DFT results

Q: What does transition-state theory on RPBE//r2SCAN+rVV10 give for the reaction NH3(g) + H* → NH2* + H2(g) (exchange with a surface group; the molecule's H atom bonds to the surface group's H atom, and the rest of the molecule stays on the surface) at a surface Al atom on H-covered AlN(0001) surface (H on three top atoms in four, 1.00 nm² cell) (remark: not checked against measurements)?
A: The log k (base 10, s⁻¹) referenced to the adsorbed state, T = 1100 °C is 8.5, the log k (base 10, s⁻¹) referenced to the adsorbed state, T = 1350 °C is 9.3 and the log k (base 10, s⁻¹) referenced to the adsorbed state, T = 1600 °C is 9.9.

Q: What does transition-state theory on r2SCAN+rVV10 give for the reaction O-H* + (O)2Zr(C5H5)(NMe2)* → (O)3Zr(C5H5)* + HNMe2 (later ligand exchange; following O-H* + ZrCp(NMe2)3 → O-Zr(C5H5)(NMe2)2* + HNMe2 and then O-H* + O-Zr(C5H5)(NMe2)2* → (O)2Zr(C5H5)(NMe2)* + HNMe2; the grafted Zr is bonded to two O of the surface) on a-SiO2 with 4.1 OH/nm² (1.45 nm² cell) (remark: this method missed its lab check on barriers; may be largely strain; one patch of a glass that a learned potential made)?
A: The log10 of the rate constant in s⁻¹ at 100 °C is 11.5, the log10 of the rate constant in s⁻¹ at 200 °C is 11.8, the log10 of the rate constant in s⁻¹ at 300 °C is 11.9 and the log10 of the rate constant in s⁻¹ at 400 °C is 12.0.

Task: estimate the transition-state theory on ωB97M-V//r2SCAN+rVV10 with a CCSD(T) cluster correction result for the etch step (*Ge)2(*GeH)Ge(SH) + HF(g) + HF(g) → (*Ge)2(*GeH)GeF + HF(g) + H2S(g) (HF replacing SH, with a second HF as the proton's relay) on Ge(100)-(2×1) with one SH and one H on each dimer, all SH on the same side of the dimer row (at a site where one Ge atom starts bonded to S at 2.26, Ge at 2.45, Ge at 2.46, Ge at 2.50 Å, 1.28 nm² cell) (remark: r2SCAN+rVV10 missed its lab check on barriers; the products lie above the transition state).
Answer: common logarithm of the elementary-step rate constant in s⁻¹ at 25 °C, referenced to the adsorbed state -5.3, common logarithm of the elementary-step rate constant in s⁻¹ at 250 °C, referenced to the adsorbed state 2.1 and common logarithm of the elementary-step rate constant in s⁻¹ at 600 °C, referenced to the adsorbed state 6.0

Task: estimate the transition-state theory on HSE06-D3(BJ)//r2SCAN+rVV10 with a ωB97M-V cluster correction result for the reaction N-H* + SiH3(NMe2) → N-SiH3* + HNMe2 (first ligand exchange) on β-Si3N4(0001) with NH2 at 6.0 × 10¹⁴ cm⁻² and NH at 6.0 × 10¹⁴ cm⁻² (1.50 nm² cell) (remark: r2SCAN+rVV10 missed its lab check on barriers).
Answer: decadic logarithm of the unimolecular rate constant (s⁻¹) for reaction of the adsorbed complex at 300 °C 1.6 and decadic logarithm of the unimolecular rate constant (s⁻¹) for reaction of the adsorbed complex at 400 °C 3.1

Q: What does transition-state theory on r2SCAN+rVV10 give for the etch step *NbF4 + *F → NbF5(g) (the Nb is an adatom, and takes F from the terrace) on Nb(110) whose terrace holds 7.3 F atoms per nm² (1.23 nm² cell) (remark: not checked against measurements; a higher saddle may lie on the way; the products lie above the transition state)?
A: The log10 of the rate constant for crossing the barrier (in s⁻¹) at 25 °C is -0.1, the log10 of the rate constant for crossing the barrier (in s⁻¹) at 250 °C is 5.4 and the log10 of the rate constant for crossing the barrier (in s⁻¹) at 600 °C is 8.4.

Q: What does transition-state theory on ωB97M-V//r2SCAN+rVV10 give for the etch step *TiF2 + *O + HF(g) + HF(g) → *TiF2-F + *O-H + HF(g) (HF splitting its H-F bond over TiF2 and O, with a second HF as the proton's relay) on fluorinated (110) surface of rutile TiO2 carrying 5.2 F/nm² in terminal positions and 5.2 F/nm² in bridging positions (at a site where one Ti atom starts bonded to O at 1.86, O at 1.90, O at 1.90, O at 2.02, F at 1.97, F at 1.97 Å, 1.15 nm² cell) (remark: not checked against measurements; sensitive to the slab's thickness; the surface is metastable, as it has a lower form)?
A: The common logarithm of the elementary-step rate constant in s⁻¹ at 25 °C, referenced to the adsorbed state is -9.8, the common logarithm of the elementary-step rate constant in s⁻¹ at 250 °C, referenced to the adsorbed state is -1.2 and the common logarithm of the elementary-step rate constant in s⁻¹ at 600 °C, referenced to the adsorbed state is 3.2.

Task: estimate the transition-state theory on HSE06-D3(BJ)//r2SCAN+rVV10 result for the reaction SiH2Cl2(g) → SiHCl2* + H* (dissociative adsorption) at the two atoms of one dimer (bare Si and bare Si) on Cl-terminated Si(001)-(2×1) except at the reaction site (2.36 nm² cell) (remark: r2SCAN+rVV10 missed its lab check on barriers).
Answer: log k (base 10, s⁻¹) referenced to the adsorbed state, T = 800 °C 10.6 and log k (base 10, s⁻¹) referenced to the adsorbed state, T = 1000 °C 10.8

Q: What does transition-state theory on rev-vdW-DF2//r2SCAN+rVV10 give for the reaction F* + H* → HF(g) (recombinative desorption) at an atom of a step's edge and a top atom bonded to it (Si-F and C-H) on otherwise hydrogen-terminated 4H-SiC(000-1) surface with steps one bilayer high (2.62 nm² cell) (remark: r2SCAN+rVV10 missed its lab check on barriers; the products lie above the transition state; the saddle may be that of another motion)?
A: The log10 of the rate constant in s⁻¹ at 1100 °C is 0.4, the log10 of the rate constant in s⁻¹ at 1350 °C is 2.5 and the log10 of the rate constant in s⁻¹ at 1600 °C is 4.1.

Q: What does transition-state theory on RPBE//r2SCAN+rVV10 give for the reaction P (adatom) + Si (top layer) → P (top layer) + Si (adatom) (an adatom's exchange into the top layer) on clean Si(001)-2×1 at an in-plane strain of +3.0% (2.51 nm² cell) (remark: not checked against measurements; a bare dimer is flat rather than buckled in some state; a structure isn't fully relaxed; its electronic state is in doubt; on this stretched face a flat dimer may be lower)?
A: The log10 of the rate constant in s⁻¹ at 400 °C is 5.4, the log10 of the rate constant in s⁻¹ at 600 °C is 7.2, the log10 of the rate constant in s⁻¹ at 800 °C is 8.4 and the log10 of the rate constant in s⁻¹ at 1000 °C is 9.1.

Q: What does transition-state theory on RPBE//r2SCAN+rVV10 give for the etch step *PtF3 + *F → PtF4(g) (the Pt is an adatom, and takes F from the terrace) on Pt(111) whose terrace holds 0.9 F atoms per nm² (1.07 nm² cell) (remark: not checked against measurements; its electronic state is in doubt; the products lie above the transition state)?
A: The log10 of the rate constant for crossing the barrier (in s⁻¹) at 25 °C is 0.8, the log10 of the rate constant for crossing the barrier (in s⁻¹) at 250 °C is 5.8 and the log10 of the rate constant for crossing the barrier (in s⁻¹) at 600 °C is 8.5.

Q: What does transition-state theory on rev-vdW-DF2//r2SCAN+rVV10 give for the etch step *AuF + *F → AuF2(g) (the Au is an adatom, and takes F from the terrace) on Au(111) whose terrace holds 7.7 F atoms per nm² (1.16 nm² cell) (remark: not checked against measurements; the initial surface has a lower form; the products lie above the transition state)?
A: The log10 of the rate constant for crossing the barrier (in s⁻¹) at 25 °C is 11.7, the log10 of the rate constant for crossing the barrier (in s⁻¹) at 250 °C is 12.1 and the log10 of the rate constant for crossing the barrier (in s⁻¹) at 600 °C is 12.3.

Q: What does transition-state theory on ωB97M-V//r2SCAN+rVV10 give for the ligand transfer F* + HCOOH → HCOO* + HF, which hands HCOO to the added Al atom (originally bonded to 5 F) on α-AlF3(01-12) with a single AlF3 ad-unit (1.92 nm² cell) (remark: r2SCAN+rVV10 missed its lab check on barriers; a higher saddle may lie on the way; a lower path may exist; the barrier may be largely the molecule's release from another site; the products lie above the transition state)?
A: The common logarithm of the elementary-step rate constant in s⁻¹ at 150 °C, referenced to the adsorbed state is -12.1, the common logarithm of the elementary-step rate constant in s⁻¹ at 250 °C, referenced to the adsorbed state is -7.1 and the common logarithm of the elementary-step rate constant in s⁻¹ at 350 °C, referenced to the adsorbed state is -3.8.

Q: What does transition-state theory on rev-vdW-DF2//r2SCAN+rVV10 give for the reaction PH3(g) → PH2* + H* (dissociative adsorption) at the two atoms of one dimer (bare Si and bare Si) on bare Si(001)-2×1 surface with one Sn atom occupying the closest equivalent top-layer position that has no bond to the site (2.36 nm² cell) (remark: r2SCAN+rVV10 missed its lab check on barriers; the adsorbed state is at another site)?
A: The log k (base 10, s⁻¹) referenced to the adsorbed state, T = 400 °C is 6.7, the log k (base 10, s⁻¹) referenced to the adsorbed state, T = 600 °C is 8.1, the log k (base 10, s⁻¹) referenced to the adsorbed state, T = 800 °C is 8.9 and the log k (base 10, s⁻¹) referenced to the adsorbed state, T = 1000 °C is 9.5.

Task: estimate the transition-state theory on rev-vdW-DF2//r2SCAN+rVV10 result for the reaction Et* → CH2=CH2* + H* (ligand's decomposition on a metal; following C2H6 → Et* + H) on adsorbate-free Mo(110) (1.12 nm² cell).
Answer: log10 of the rate constant in s⁻¹ at 100 °C 10.6, log10 of the rate constant in s⁻¹ at 200 °C 11.1, log10 of the rate constant in s⁻¹ at 300 °C 11.5 and log10 of the rate constant in s⁻¹ at 400 °C 11.8

Task: estimate the transition-state theory on HSE06-D3(BJ)//r2SCAN+rVV10 result for the reaction F* + H* → HF(g) (recombinative desorption) at the two atoms of one dimer (Ge-F and Ge-H) on H-terminated Si(001)-(2×1) except at the reaction site (2.36 nm² cell) (remark: r2SCAN+rVV10 missed its lab check on barriers).
Answer: log10 of the rate constant in s⁻¹ at 400 °C -0.4, log10 of the rate constant in s⁻¹ at 600 °C 2.7, log10 of the rate constant in s⁻¹ at 800 °C 4.7 and log10 of the rate constant in s⁻¹ at 1000 °C 6.0

Task: estimate the transition-state theory on RPBE//r2SCAN+rVV10 result for the reaction Cl* + H* → HCl(g) (recombinative desorption) at a threefold atom at the trench's edge and the dimer atom that it bears (Ga-Cl and As-H) on otherwise clean GaAs(001)-β2(2×4) (2.55 nm² cell) (remark: r2SCAN+rVV10 missed its lab check on barriers; the products lie above the transition state).
Answer: log10 of the rate constant in s⁻¹ at 400 °C 5.3, log10 of the rate constant in s⁻¹ at 550 °C 6.7 and log10 of the rate constant in s⁻¹ at 700 °C 7.7

Q: What does transition-state theory on r2SCAN+rVV10 give for the reaction WF6 → WF5* + F* (dissociative adsorption) on bare wz-ZnO(10-10) surface (1.34 nm² cell) (remark: this method missed its lab check on barriers)?
A: The log k (base 10, s⁻¹) referenced to the adsorbed state, T = 100 °C is 8.1, the log k (base 10, s⁻¹) referenced to the adsorbed state, T = 200 °C is 9.1, the log k (base 10, s⁻¹) referenced to the adsorbed state, T = 300 °C is 9.8 and the log k (base 10, s⁻¹) referenced to the adsorbed state, T = 400 °C is 10.3.

Q: What does transition-state theory on HSE06-D3(BJ)//r2SCAN+rVV10 give for the ligand transfer F* + TiCl4 → Cl* + TiFCl3, which hands Cl to the added Hf atom (originally bonded to 6 F) on (100) surface of HfF4 with one extra HfF4 unit (1.52 nm² cell) (remark: r2SCAN+rVV10 missed its lab check on barriers; a higher saddle may lie on the way; the products lie above the transition state)?
A: The common logarithm of the elementary-step rate constant in s⁻¹ at 150 °C, referenced to the adsorbed state is 11.7, the common logarithm of the elementary-step rate constant in s⁻¹ at 250 °C, referenced to the adsorbed state is 11.9 and the common logarithm of the elementary-step rate constant in s⁻¹ at 350 °C, referenced to the adsorbed state is 12.0.

Task: estimate the transition-state theory on rev-vdW-DF2//r2SCAN+rVV10 result for the reaction H2S → SH* + H* (dissociative adsorption) on Ru(0001) with a 0.25 ML p(2×2) O overlayer in hcp hollow sites (1.01 nm² cell) (remark: r2SCAN+rVV10 missed its lab check on barriers).
Answer: log k (base 10, s⁻¹) referenced to the adsorbed state, T = 100 °C 8.3, log k (base 10, s⁻¹) referenced to the adsorbed state, T = 200 °C 9.3, log k (base 10, s⁻¹) referenced to the adsorbed state, T = 300 °C 9.9 and log k (base 10, s⁻¹) referenced to the adsorbed state, T = 400 °C 10.4

Q: What does transition-state theory on r2SCAN+rVV10 give for the ligand transfer F* + Al(CH3)3 → CH3* + AlF(CH3)2, which hands CH3 to a top Sn atom (originally bonded to 6 F) on (001) facet of SnF4 (1.65 nm² cell) (remark: this method missed its lab check on barriers; a higher saddle may lie on the way; a lower path may exist; its electronic state is in doubt)?
A: The common logarithm of the elementary-step rate constant in s⁻¹ at 150 °C, referenced to the adsorbed state is 8.4, the common logarithm of the elementary-step rate constant in s⁻¹ at 250 °C, referenced to the adsorbed state is 9.1 and the common logarithm of the elementary-step rate constant in s⁻¹ at 350 °C, referenced to the adsorbed state is 9.6.

Q: What does transition-state theory on HSE06-D3(BJ)//r2SCAN+rVV10 give for the reaction O-H* + AlMe2Cl → O-AlMeCl* + CH4 (first ligand exchange) on amorphous Ta2O5 with 4.7 OH per nm² (1.27 nm² cell) (remark: r2SCAN+rVV10 missed its lab check on barriers; one patch of a glass that a learned potential made; other bonds change too)?
A: The log k (base 10, s⁻¹) referenced to the adsorbed state, T = 100 °C is 3.9, the log k (base 10, s⁻¹) referenced to the adsorbed state, T = 200 °C is 5.7, the log k (base 10, s⁻¹) referenced to the adsorbed state, T = 300 °C is 6.9 and the log k (base 10, s⁻¹) referenced to the adsorbed state, T = 400 °C is 7.7.

Q: What does transition-state theory on rev-vdW-DF2//r2SCAN+rVV10 give for the reaction O-H* + O-Sn(NMe2)3* → (O)2Sn(NMe2)2* + HNMe2 (later ligand exchange; following O-H* + Sn(NMe2)4 → O-Sn(NMe2)3* + HNMe2; the grafted Sn is bonded to two O of the surface) on a-InGaZnO4 with 6.9 OH/nm² (1.16 nm² cell) (remark: r2SCAN+rVV10 missed its lab check on barriers; one patch of a glass that a learned potential made; the products lie above the transition state)?
A: The log10 of the rate constant in s⁻¹ at 100 °C is 4.6, the log10 of the rate constant in s⁻¹ at 200 °C is 6.2, the log10 of the rate constant in s⁻¹ at 300 °C is 7.2 and the log10 of the rate constant in s⁻¹ at 400 °C is 7.9.

Task: estimate the transition-state theory on r2SCAN+rVV10 result for the reaction O-H* + Hf(OiPr)4 → O-Hf(OiPr)3* + iPrOH (first ligand exchange) on hydroxylated monoclinic HfO2(-111) with 2.3 terminal and 2.3 bridging OH/nm² (1.31 nm² cell) (remark: this method missed its lab check on barriers; the products lie above the transition state).
Answer: log k (base 10, s⁻¹) referenced to the adsorbed state, T = 100 °C 5.5, log k (base 10, s⁻¹) referenced to the adsorbed state, T = 200 °C 7.1, log k (base 10, s⁻¹) referenced to the adsorbed state, T = 300 °C 8.0 and log k (base 10, s⁻¹) referenced to the adsorbed state, T = 400 °C 8.7

Q: What does transition-state theory on rev-vdW-DF2//r2SCAN+rVV10 give for the reaction MoCl5 → MoCl4* + Cl* (dissociative adsorption) on bare Ti(0001) (1.19 nm² cell) (remark: r2SCAN+rVV10 missed its lab check on barriers; its electronic state is in doubt; r2SCAN+rVV10's magnetism here may be an artefact)?
A: The log k (base 10, s⁻¹) referenced to the adsorbed state, T = 100 °C is 11.4, the log k (base 10, s⁻¹) referenced to the adsorbed state, T = 200 °C is 11.6, the log k (base 10, s⁻¹) referenced to the adsorbed state, T = 300 °C is 11.7 and the log k (base 10, s⁻¹) referenced to the adsorbed state, T = 400 °C is 11.8.

Q: What does transition-state theory on r2SCAN+rVV10 give for the etch step *WO2Cl + *Cl → WO2Cl2(g) (the W is an adatom, and takes Cl from the terrace) on W(110) whose terrace holds 0.9 Cl atoms per nm² (1.13 nm² cell) (remark: not checked against measurements; a higher saddle may lie on the way; the products lie above the transition state)?
A: The log10(k/s⁻¹) from an intermediate at 25 °C is -1.2, the log10(k/s⁻¹) from an intermediate at 250 °C is 4.8 and the log10(k/s⁻¹) from an intermediate at 600 °C is 8.0.

Q: What does transition-state theory on ωB97M-V//r2SCAN+rVV10 give for the reaction CH3* + H* → CH4(g) (recombinative desorption) at the two atoms of one dimer (In-CH3 and P-H) on InP (001) (2x4 mixed-dimer reconstruction, otherwise clean) (2.77 nm² cell) (remark: r2SCAN+rVV10 missed its lab check on barriers)?
A: The log10 of the rate constant in s⁻¹ at 400 °C is -0.6, the log10 of the rate constant in s⁻¹ at 550 °C is 1.8 and the log10 of the rate constant in s⁻¹ at 700 °C is 3.5.